DFT results

When the (100) surface of Au5Ag2Cu (I4/mmm) (4.0 Å film) is calculated with HISS, the calculated band gap E_g is 0.00 eV.
When gold on the zinc site (9-fold site) in Y₂PtZn₅ intermetallic (P2₁/m) (on 1 of 20 sublattice sites) is calculated with DFT-HSE06, the substitution energy is -0.49 eV.
When Sr2SnI6 (R-3m) is calculated with HSE06+D3(BJ), the calculated largest E_g near the Fermi energy is 2.481 eV and the calculated energy gap between occupied and unoccupied states is 2.481 eV.
When F substituting for O (site 1 of 4) in K2PbO2 (P-1) (1 in 16) is calculated with DFT-PBEsol, the net μ_spin per cell is 1 μB.
When a (110) slab of Ta₃Nb₄Mn intermetallic (P4/mmm) (film 9.1 angstroms in thickness) is calculated with DFT-PBEsol, the workfunction is 4.61 eV.
We ran optB86b-vdW on Mg₂CdS₂Se(100) surface (Cmc2₁) (film 12.3 angstroms in thickness) and found that its electron affinity (EA) is 3.74 eV.
We ran DFT-PBEsol on ordered CdS₀.₂₅Te₀.₇₅ (Amm2) and found that its calculated largest E_g near the Fermi energy is 0.204 eV and its calculated energy gap between occupied and unoccupied states is 0.204 eV.
When ordered Sr₀.₅Ca₀.₅Y₂O₄ (Amm2) is calculated with DFT-HSE06 (remark: doubtful: it includes the strain energy of another functional's geometry), the excess enthalpy over a mechanical mixture of Cmcm SrY₂O₄ and Cmcm CaY₂O₄ is 1.426 meV per atom.
When cadmium on the gold site (4-fold site) in La₂PdAu₃Ge₄ (lanthanum palladium gold germanide) (C222) (on 1 of 9 sublattice sites) is calculated with mBEEF (remark: doubtful: it includes the strain energy of another functional's geometry), the substitution energy is 0.87 eV.
We ran DFT-r2SCAN on Pd₄Cd₄Ag intermetallic (Imm2) and found that its volume per atom is 17.2 Å³ per atom.
We ran DFT-HSE06 on neutral antisite nickel on the silver sublattice in Ag₂Cu₃NiSn₂ intermetallic (Pmm2) (32-atom simulation cell, with respect to the elemental phases) (remark: doubtful: it includes the strain energy of another functional's geometry) and found that its formation enthalpy is -0.34 eV.
When the (11-20) surface of Zn5S2SeTe2 (R3m) (8.1 Å film) is calculated with HISS+SOC, the calculated band gap E_g is 3.03 eV.
When a (11-20) slab of BaPdAs (barium palladium arsenide) (P-6m2) (film 10.8 angstroms in thickness) is calculated with DFT-r2SCAN, the DOS near E_F (about ±0.2 eV) is 0.751 states/eV per atom.
When the (101) surface of NbAu2Zn3 (P4/mmm) (5.5 Å film) is calculated with SOGGA, the DOS near E_F (about ±0.2 eV) is 0.603 states/eV per atom.
When the (11-20) surface of Mo2AlC (R3m) (4.5 Å film) is calculated with HISS, the calculated band gap E_g is 0.00 eV.
We ran vdW-DF3-opt1 on K₂SiP₂ (Ibam) and found that its formation energy is -0.54 eV atom⁻¹.
When a sheet of PdSeO3 (C2/m) (3 layers) is calculated with MS0, the VBM depth below vacuum is 5.16 eV.
We ran r2SCAN+rVV10 on Mn substituting for Sc (site 2 of 2) in Ba3Sc4O9 (R-3m) (1 in 12) (remark: doubtful) and found that its calculated largest E_g near the Fermi energy is 1.611 eV.
We ran DFT-r2SCAN on a neutral Ni vacancy (site 2 of 4) in TaFe2Ni9 (P4/mmm) (48-atom cell) and found that its mean outward relaxation of the nearest neighbours around the defect is -0.032 Å and its maximum change in position of a host atom is 0.106 Å.
When the (100) surface of BaZnAlSi2 (I-4m2) (6.7 Å film) is calculated with HSEsol, the calculated band gap E_g is 0.00 eV.
When SnPb5SeTe3S2 (Pm) is calculated with PET-OMat-S (machine-learned potential), the volume per atom is 33.0 Å³ per atom.
We ran DFT-r2SCAN on a neutral gallium vacancy (next to 1 Ga, 1 Ir and 7 Sc) in Sc₃IrGa₃ intermetallic (C2/m) (42 atoms per supercell) and found that its DOS near E_F (about ±0.4 eV) is 0.630 states/eV per atom.
We ran TM on BiGaTeO₆(11-20) surface (P312) (film 5.2 angstroms in thickness) and found that its VBM depth below vacuum is 7.23 eV.
We ran PET-OMat-S (machine-learned potential) on AlSiCN(11-20) surface (P3m1) (film 9.3 angstroms in thickness) and found that its surface energy σ is 2.41 J/m^2.